Computed values

Formula  Space group  System  Method  Net moment [μB per atom]
tetragonal C2 Mn5 Sc1 Sn2  I4/mmm  -0.75% biaxial strain parallel to (110)  PBE  1.53